Simulation summary

r2SCAN gives Ni$_{Si}$ (site 1 of 2) in 4H-SiC (25% Ni doping) a calculated HOMO-LUMO energy gap ΔE$_{HL}$ of 0.000 eV.
HSEsol predicts that Cl substituting for S (next to 2 Hf and 1 Zr) in a sheet of HfZrTiS6 (5.56% Cl) (remark: doubtful: the k-mesh, or the interpolation on it, may be too coarse) has an ionization energy of 5.87 eV.
PET-OMat-S (machine-learned potential) predicts that YInS2 in R3m has an arithmetic mean of the Voigt and Reuss shear moduli of 18.31 GPa, an E$_{Hill}$ of 47.46 GPa, an isotropic Poisson ratio (VRH) of 0.296, a longitudinal sound velocity v$_{l}$ (polycrystalline) of 3.854 km/s, a transverse sound velocity v$_{t}$ of the polycrystalline aggregate of 2.073 km/s and a Debye temperature derived from elastic moduli of 232.3 K.
r2SCAN predicts that neutral Va$_{Ta}$ in TaNb$_{2}$W$_{4}$Mo in Pmmm, no. 47 (vs. pure elements, 32 atoms/cell) has a formation energy of 3.85 eV.